LiNiP2O7 (C2, no. 5), -0.8% biaxial strain parallel to (100) by DFT (PBEsol) => magnetic moment 0.09 μ_B/atom
TiNiAl2 (I4/mmm), +3% uniaxial strain along [001] by r2SCAN meta-GGA => magnetic moment 0.46 μ_B/atom
IGZO (InGaZnO4) (R3m, no. 160) by DFT (PBEsol) => atomic volume 11.7 Å³/atom
WMoO6 (P4cc), +2% biaxial strain in the (110) plane by LAK (remark: doubtful) => harmonic mean of the directional hole effective masses 2.544 m_0
LiV2O5 (Pmmn) by r2SCAN meta-GGA => formation enthalpy -2.57 eV atom⁻¹
Mo5Ge3 (I4/mcm, no. 140), -1.6% biaxial strain parallel to (001) by DFT (PBE) => strain perpendicular to the (001) plane 1.301 %
Mg2ZnO3 (P-6m2, no. 187) by DFT (PBE) => length of lattice vector a 3.514 angstrom, lattice parameter c 12.91 angstrom, calculated density 3.897 g/cm³, average nearest-neighbor distance 2.029 angstrom, minimum distance from Mg to its nearest neighbors 2.029 angstrom, first-shell Mg bond distance (max.) 2.167 angstrom
SmLa (P4/mmm, no. 123) by DFT (PBEsol) => D(E) averaged from about 0.2 eV below to about 0.2 eV above E_F 4.553 states/eV per atom, avg. Fermi velocity v_F 1.247 10⁵ m/s, spin polarization P close to the Fermi level 71.21 %, maximum spin magnetic moment on a single atom 5.566 Bohr magnetons